Crystal, Case, Theory, Remark, Initial-state O 1s binding-energy shift (relative to its element's mean in the defect-free film) [eV], Initial-state O 1s binding-energy shift (relative to the same atom without the defect) [eV]
amorphous indium-gallium oxide (1:5 In:Ga), "O atom (bonded to 1 In and 2 Ga; 2.16 Å from the defect) at interstitial H (charge +1; as a hydroxyl; nearest metals Ga at 2.3 Å, In at 2.6 Å, Ga at 2.7 Å, In at 2.9 Å and In at 2.9 Å)", r²SCAN, "not checked against measurements; a learned potential made the glass; without the cell's charged background, about 0.2 eV higher per unit of positive charge; with the core hole its sign may differ", 0.35, 0.20